Simulation summary

With optB86b-vdW, we obtain for TaNbSe (P4/nmm) a formation energy of -0.5 eV per atom.

With DFT-r2SCAN, we obtain for Mg2Ti3CN4 (R-3m) a formation energy of -1.4 eV per atom.